DFT results

compound  symmetry  case  functional  result
In$_3$Al$_2$Sb$_2$As$_3$  Imm2, no. 44  +2% isotropic strain within the (010) plane  HSE06 hybrid DFT  calculated bandgap energy 0.53 eV
Ba$_2$HfGeO$_6$  P4/mmm, no. 123  +1% [100] uniaxial strain  DFT (PBEsol)  unit-cell edge length c 7.888 Å; mass per unit volume 7.800 g/cm^3; average nearest-neighbour interatomic distance 2.132 Å; shortest O–neighbor distance in the first coordination shell 1.851 Å; maximum first-shell bond length around oxygen 2.061 Å; mean lateral strain ε$_{lat}$ -0.227 %